Relaxed structures from a DFT study of the gas-phase protolysis PtCl2(CO)2 + HBr → PtBrCl(CO)2 + HCl

They can include metastable forms and fragments. Learned potentials proposed many of the starting structures.

A free molecule (1 Br, 2 C, 1 Cl, 2 O and 1 Pt atoms, singlet), relaxed in ωB97X-D3(BJ):
7
pbc="F F F"
Pt 0.165 -0.389 0.139
Br 1.761 -1.923 -0.819
C -1.111 0.76 0.991
O -1.863 1.412 1.523
C 0.479 0.635 -1.434
O 0.68 1.226 -2.375
Cl -0.11 -1.721 1.975
